Computed values

According to MACE-MPA-0 (machine-learned potential), Cl2 O4 Pb1 Sb2 Sn1 (space group Amm2) has an elastic Debye temperature of 221.3 K.

According to LDA, a neutral interstitial O atom in Ge1 Si1 W1 (space group I4mm) (pure-element reservoirs, 36-atom supercell) (remark: doubtful: it includes the strain energy of another functional's geometry) has a defect formation energy of 0.40 eV.

According to PBEsol+D3, I4 K2 Te1 (space group I4/mmm) has an elastic constant C44 of 3.73 GPa, a Poisson's ratio (Hill average) of 0.284, a longitudinal speed of sound in a polycrystal of 2.178 km/s, a transverse speed of sound in a polycrystal of 1.196 km/s and an elastic Debye temperature of 114.5 K.

According to PBEsol, C6 Mo2 Ti3 W1 (space group C2/m) has a density of states within about 0.4 eV of the Fermi level of 0.330 states/eV per atom, a shear modulus (Hill average) of 224.0 GPa, a Young's modulus (Hill average) of 545.1 GPa, a Poisson's ratio (Hill average) of 0.217, a longitudinal speed of sound in a polycrystal of 8.689 km/s and a transverse speed of sound in a polycrystal of 5.226 km/s.

At the rMS-RPBEl level, a slab cut parallel to the (010) plane of Fe1 Pt3 V2 (~11 Å thick ({110} of the parent tetragonal lattice)) (remark: not the ground state; doubtful) shows a work function of 4.63 eV.

According to MACE-MPA-0 (machine-learned potential), Al8 Nb1 Ti3 (space group Cm) has an energy of formation of -0.42 eV per atom.

According to r2SCAN, B1 Ca1 Ir1 (space group C2/m) has a lattice constant a of 6.975 Å, a lattice constant b of 8.902 Å and a lattice constant c of 6.934 Å.

At the LDA level, a neutral W vacancy (next to 3 S and 3 Se) in W2Mo3S6Se4 (space group Cm) (30-atom cell) (remark: doubtful: the moment doesn't fit the electron count, so bands are partly filled on this k-mesh) shows a net spin moment of the cell of 0.649 μB and a largest spin moment on one atom of 0.109 μB.

According to GAM, a neutral interstitial H atom in Fe1 La2 Na1 O6 (space group R3̄) (pure-element reservoirs, 30-atom supercell) (remark: doubtful: it includes the strain energy of another functional's geometry) has a defect formation energy of -0.19 eV.

According to optB88-vdW, Ge1 Si5 W3 (space group I4mm) has a density of states within about 0.2 eV of the Fermi level of 0.110 states/eV per atom.

According to LDA, an Ir-for-Rh substitution in Al3 Mg2 Rh1 (space group R3̄m) (doped with 25% iridium) has a density of states within about 0.4 eV of the Fermi level of 0.359 states/eV per atom.

At the HSE06 level, Fe2 Ir8 Ru1 (space group C2/m) (remark: not the ground state) shows a computed band gap of 0.00 eV.